Formula	Space group	Case	Theory	D(E) averaged from about 0.2 eV below to about 0.2 eV above E$_{F}$ [states/eV per atom]
Ga$_{3}$Mg$_{4}$Pt$_{2}$	C2/m, monoclinic	-	LDA	0.256
SbScSr(100) surface	P4/nmm, tetragonal	d$_{slab}$ = 6.8 Å	r²SCAN	0.811